Computed values

AM05 gives Ta2Ti2Ir3Rh [Fmmm, no. 69] (on the lattice of Ta2Mn2Ir3Rh) a calculated bandgap energy of 0.0 eV. rVV10 predicts that Cu2TeBr6 [R-3, no. 148] (+2.4% uniaxial strain along [1-100], other dimensions held) has a lowest Γ-point phonon frequency excluding acoustic modes (imaginary reported as negative) of 41.11 cm^-1. hybrid DFT (HSE06) gives LaCuGe3 [I4mm, no. 107] (remark: without LO-TO splitting) a highest-frequency Γ mode without LO–TO splitting of 221 cm^-1. DFT-PBEsol predicts that CsTiO6Cl [P312, no. 149] (+2.4% biaxial strain in the (0001) plane, other dimensions held) (remark: without LO-TO splitting) has a highest-frequency Γ mode without LO–TO splitting of 709 cm^-1.